DFT results

crystal & symmetry & system & functional & remark & result & lab value \\
\hline
cubic TaV4Cr & F-43m, no. 216 & - & TPSS & - & density of states within about 0.4 eV of the Fermi energy 0.726 states/eV per atom & - \\
Zr3Si3N8 & Pm & - & SCAN & doubtful: it includes the strain energy of another functional's geometry & formation energy per atom -1.33 eV/atom & - \\
rhombohedral SnPbZrTiO6 & R3m, no. 160 & - & revPBE+U & - & electron effective mass 1.52 m0 & - \\
rock salt NiO (110) surface & - & film 8.6 angstroms in thickness & DFT-LDA & doubtful & mean NN distance 1.951 Å; film thickness (nucleus to nucleus) 7.083 Å; shortest nearest-neighbor distance 1.873 Å & - \\
orthorhombic VB2 & Cmmm, no. 65 & - & DFT (PBEsol) & - & theoretical density 5.233 g/cm^3; mean NN distance 1.908 Å; average bond length from V to its 12 closest atoms 2.280 Å & VB2 (hexagonal, P6/mmm): density = 5.1 g/cm³ (theoretical density) \\
tetragonal PbZnO2 & P4mm, no. 99 & nanosheet, 2-layer & r2SCAN+rVV10 & doubtful & E_vac − E_CBM 2.87 eV & - \\
dhcp Al (0001) surface & - & film 4.7 angstroms in thickness & PET-OMat-S (machine-learned potential) & - & surface energy σ 0.74 J m-2 & Al (Fm-3m): mean surface energy = 0.98 J/m² \\
monoclinic NiCuAl2 & Cm, no. 8 & - & r2SCAN meta-GGA & doubtful: it includes the strain energy of another functional's geometry & formation energy per atom -0.40 eV/atom & - \\
Mo3S4Se2 & - & Cl substituting for S (site 3 of 4) in a sheet, 1 in 12 & PBE0@PBE & doubtful & theoretical widest band gap in the vicinity of the Fermi level 1.525 eV & - \\
monoclinic Ti2GeSi3 (100) surface & C2, no. 5 & film 4.2 angstroms in thickness & DFT (PBE) & - & E_vac − EF 4.23 eV & - \\
trigonal Al2NP & P3m1, no. 156 & neutral P vacancy defect (v_P), -2% biaxial strain in the (0001) plane of the ordered structure, 36-atom supercell & LAK & - & total spin moment ms of the cell 1 Bohr magnetons; maximum site-projected spin moment 0.137 Bohr magnetons & - \\
monoclinic TaSb2 & C2/m, no. 12 & - & DFT (PBEsol) & - & formation energy per atom -0.20 eV/atom & - \\